DFT results

Crystal	Case	Method	Remark	Minimum bond distance r$_{min}$(Ir–Ir) [Å]	Largest bonded Ir–Ir distance [Å]	Surface–adsorbate Ir–C bond length [Å]	Surface–adsorbate Ir–W bond length [Å]
clean Ir(111)	surface Ir atom (bonded to 9 Ir, and to C and W of the adsorbate; 0.2 Å above the adsorbate-free surface's top heavy atom) beside reacted W(CO)6 (split into C4O4W (on Ir) and 2 × CO (on Ir)), coverage 0.98 per nm²	r²SCAN+rVV10	other products may be lower	2.71	2.86	1.99	2.70